{"compound": "orthorhombic NaC", "space_group": "No. 71", "system": "(010) surface, 16.2 Å thick film", "method": "HSE06 hybrid DFT", "average nearest-neighbor distance [Å]": 1.900, "slab thickness between the outermost nuclei [Å]": 14.41, "minimum interatomic distance [Å]": 1.250}
{"compound": "tetragonal AgPd₅Cd₂", "space_group": "No. 139", "method": "RPA@r2SCAN", "remark": "doubtful: the cell and its end members may not have kept one structure", "alloy formation enthalpy from the Pm-3m parent compounds Ag₃Cd and Pd₃Cd [meV atom⁻¹]": -35.17}
{"compound": "monoclinic Bi₂Sb₄Se₃Te₆", "space_group": "No. 8", "system": "atomically thin sheet, layer count 1", "method": "PBEsol+D3(BJ)", "directionally averaged hole effective mass (harmonic mean) [m0]": 0.465}
{"compound": "BaSr3Pd", "space_group": "I4mm", "system": "neutral Sr vacancy (9-fold site), 25-atom cell, from the pure elements", "method": "r2SCAN+SOC", "remark": "doubtful: it includes the strain energy of another functional's geometry", "ΔE_f [eV]": 1.3}
{"compound": "bixbyite In₂O₃", "space_group": "No. 206", "system": "nickel-on-indium substitution (site 1 of 2), 1-in-16 replacement", "method": "vdW-DF-cx", "remark": "doubtful: it includes the strain energy of another functional's geometry", "substitution energy E_sub [eV]": 3.0}
{"compound": "trigonal SrInP", "space_group": "No. 156", "system": "neutral strontium vacancy, 27-atom simulation cell, with respect to the elemental phases", "method": "HSE06 hybrid DFT", "remark": "doubtful: it includes the strain energy of another functional's geometry", "ΔE_f [eV]": 3.7}
{"compound": "Pt3Cu16Au2Zn3", "space_group": "P1", "system": "middle pair", "method": "r2SCAN+SOC", "remark": "doubtful: it includes the strain energy of another functional's geometry", "pair association energy (negative favors association) [eV]": -0.098}
{"compound": "orthorhombic TaAsTe", "space_group": "No. 71", "system": "(001) surface, 19.3 Å thick film", "method": "DFT (PBEsol)", "workfunction [eV]": 4.7}